Simulation summary

reduced-density amorphous InGaZnO₄ (ρ = 5.53 g cm⁻³), O atom (bonded to 1 In and 2 Ga at 1.82 to 2.18 Å), non-defective cell, melt-quench realization 1 by r²SCAN with semicore states (remark: such values missed their lab check; a learned potential made the glass) -> ¹⁷O QCC (C_Q) 5.00 MHz